1. RuCo6 (Cmcm): GGA-PBE (remark: doubtful: it includes the strain energy of another functional's geometry) formation energy 0.4 eV per atom
2. AlGa6Sb7 (R3m): vdW-DF-cx (remark: doubtful: it includes the strain energy of another functional's geometry) formation energy -0.1 eV per atom
3. Mo2Se3Te (P-3m1): optB88-vdW formation energy -0.5 eV per atom
4. ZrTiSi2 (Pmc21): PET-OMat-S (machine-learned potential) formation energy -0.8 eV per atom